Simulation summary

Cu substituting for Zn (8-fold site) in Ca5Zn3 (space group Fmmm) (1 in 12) was studied in r²SCAN, where its DOS within ~0.4 eV of EF equals 0.794 states/eV per atom.

Within HSE, the neutral copper vacancy in ZrCuSn (space group P6_3mc) (36-atom cell) is found to have a DOS within ~0.4 eV of EF of 0.300 states/eV per atom.

Arsenic-site phosphorus (site 2 of 3) in La2RuNi3As4 (space group C222) (1 in 12) was studied in r²SCAN, where its DOS within ~0.4 eV of EF equals 0.540 states/eV per atom.

Within GGA-PBEsol, iridium-site gold in W6IrCo (space group Pm-3) (1 in 4) is found to have a DOS within ~0.4 eV of EF of 1.042 states/eV per atom, an electron spin polarization in an energy window around EF of -5.19 % and a highest spin magnetic moment among all atomic sites of 0.515 μ_B.